First-principles data

Compound  Symmetry  Functional  Remark  ΔE_mix vs. R3 CaBi2TiO6 and R3 CaSb2TiO6 [meV/atom]
BiCaO6SbTi  R3, rhombohedral  HSE06  doubtful: it includes the strain energy of another functional's geometry  32.08